crystal & space group & case & functional & surface energy per unit area [J m⁻²] \\
\hline
La2AlRhO6 & P2_1/m & (1 2 -1) surface & r²SCAN & 1.46 \\
PdPt3Pb4 & P6_3/mmc & (10-10) surface & r²SCAN & 0.75 \\